DFT results

## Tl3BO3 [P63/m]
DFT (r2SCAN) results
electronic permittivity: 5.78